a learned potential (on structures that it relaxed and DFT didn't) run on antifluorite Na2Te, ion: Na, by: vacancy, directions: 1 finished: MLIP migration energy for vacancy-mediated Na diffusion along the most favorable pathway = 0.27 eV